First-principles data

Task: estimate the r2SCAN+rVV10 result for brittle cleavage parallel to the (0001) crystallographic plane of Se2W (space group No. 194) (2H polytype, cleavage across the 3.25 Å gap between adjacent Se planes).
Answer: unrelaxed separation energy at an opening displacement of 1.05 Å 0.146 J/m^2, unrelaxed separation energy at an opening displacement of 1.4 Å 0.194 J/m^2, unrelaxed separation energy at an opening displacement of 1.9 Å 0.246 J/m^2, unrelaxed separation energy at an opening displacement of 2.6 Å 0.291 J/m^2, unrelaxed separation energy at an opening displacement of 3.6 Å 0.327 J/m^2 and unrelaxed cleavage energy at full separation 0.374 J/m^2

Task: estimate the B3LYP-D4/C-PCM result for the second transition state in the aqueous cleavage of the Si-C bond of Si(OH)2F-CH3 (a cluster model of a low-k organosilicate) by HF (3 further explicit waters, etchant at 1 mol/L, associative path; at this point: Si-C breaks and 2 H transfers).
Answer: Si–C_LG distance (LG: leaving group) 2.050 Å and unsigned wavenumber of the imaginary mode 1262 cm⁻¹